Computed values

| compound | symmetry | case | method | remark | result |
|---|---|---|---|---|---|
| CrF2 | P42/mnm | (100) surface plane | r2SCAN meta-GGA | - | surface energy 0.21 J/m² |
| Cd2Hg | I4/mmm | - | r2SCAN+rVV10 | - | volume 22.1 Å³ per atom |
| ZrSc2N3 | P-3m1 | spin-orbit: if heavy | r2SCAN meta-GGA | - | phonon-limited resistivity at 300 K along the best direction in r2SCAN, with any correction for spin-orbit coupling 14.95 μΩ cm; ratio of the highest to the lowest resistivity by direction in r2SCAN, with any correction for spin-orbit coupling 2.08; phonon-limited resistivity at 77 K by Ziman's formula in r2SCAN, with any correction for spin-orbit coupling 0.89 μΩ cm; rise of the phonon-limited resistivity with temperature at 300 K 0.482 % per K; Drude lifetime of the electrons at 300 K in r2SCAN, with any correction for spin-orbit coupling 11.2 fs; plasma energy in r2SCAN, with any correction for spin-orbit coupling 4.91 eV |
| ZnCu3Li8Ge4 | P-43m | - | r2SCAN+rVV10 | - | energy of formation -0.34 eV per atom |
| Re4Ta5Ti | P4/mmm | spin-orbit: if heavy | the Boltzmann equation for a metal (r2SCAN, scaled by Ziman's formula, with PBEsol's spin-orbit correction) | - | phonon-limited resistivity at 77 K by Ziman's formula in r2SCAN, with any correction for spin-orbit coupling 1.09 μΩ cm |
| Sn11As4 | F-43m | temperature: 300 | r2SCAN+rVV10 | without scattering by electrons | lattice thermal conductivity in its best direction at 300 K by the Boltzmann equation in r2SCAN 7.93 W/(m K); mean lattice thermal conductivity with one isotope of each element at 300 K by the Boltzmann equation in r2SCAN 8.13 W/(m K); lattice thermal conductivity along a at 300 K by the Boltzmann equation in r2SCAN 7.93 W/(m K); lattice thermal conductivity along b at 300 K by the Boltzmann equation in r2SCAN 7.93 W/(m K); lattice thermal conductivity along c at 300 K by the Boltzmann equation in r2SCAN 7.93 W/(m K) |
| BF15C2Se | P1 | (201) surface plane | r2SCAN+D4 | - | surface energy 0.07 J/m² |
| Ta2VRe2 | I4mm | (001) surface | r2SCAN meta-GGA | - | surface energy 3.51 J/m² |
| Ir2Pt4InSn | P4/mmm | gap: HSE06 | Meep, on PBEsol | - | mask's difference in best focus between two pitches 5.8 nm; contrast of the mask's dense lines 97.7 % |
| TaAlO4 | P2/c | (11-1) surface plane | r2SCAN meta-GGA | - | ionization potential 7.34 eV |
| Be4CdTe5 | I-4m2 | temperature: 300 | HSE06 hybrid DFT | - | lattice thermal conductivity in its best direction at 300 K by the Boltzmann equation in HSE06 15.40 W/(m K); mean lattice thermal conductivity with one isotope of each element at 300 K by the Boltzmann equation in HSE06 13.51 W/(m K); share of the heat-carrying phonons' scattering that is by four-phonon collisions at 300 K by the Boltzmann equation in HSE06 9.2 %; free path beyond which half of the heat is carried at 300 K by the Boltzmann equation in HSE06 65.1 nm; lattice thermal conductivity along a at 300 K by the Boltzmann equation in HSE06 15.40 W/(m K); lattice thermal conductivity along b at 300 K by the Boltzmann equation in HSE06 15.40 W/(m K) |
| monoclinic NbAlO4 | C2/m | - | r2SCAN, Reuss's bound at 300 K | - | Reuss bulk modulus at 300 K by r2SCAN 187.1 GPa |